DFT results

* tetragonal ScHfP$_2$ [I4$_1$/amd, No. 141], (110)-oriented surface, 7.4 Å film: r2SCAN surface formation energy 1.7 J m-2
* hexagonal MoAs [P$\bar{6}$m2, No. 187], (11$\bar{2}$0)-oriented surface, 8.3 Å film: PET-MAD-S 1.6 (machine-learned potential) surface formation energy 1.9 J m-2
* cotunnite PbCl2 [Pnma], (001) surface, 5.0 Å film: HSE06 surface formation energy 0.2 J m-2
* tetragonal Sc$_4$TiIr$_5$ [P4/mmm, No. 123], (110)-oriented surface, 6.5 Å film: r2SCAN surface formation energy 2.0 J m-2
* 211 MAX phase Ta$_2$AlC, (10$\bar{1}$0)-oriented surface, 8.0 Å film: PET-OMat-S (machine-learned potential) surface formation energy 2.8 J m-2
* orthorhombic TiRu$_6$Si$_5$ [Cmmm, No. 65], (010)-oriented surface, 18.7 Å film: PBEsol surface formation energy 1.8 J m-2
* cubic Mn$_2$ZnGa [Fm$\bar{3}$m, No. 225], (110)-oriented surface, 6.2 Å film: HSE06 (remark: doubtful: it includes the strain energy of another functional's geometry) surface formation energy 0.9 J m-2
* monoclinic ZrAg$_5$ [C2/m, No. 12], (110)-oriented surface, 11.0 Å film: HISS (remark: doubtful: it includes the strain energy of another functional's geometry) surface formation energy 1.3 J m-2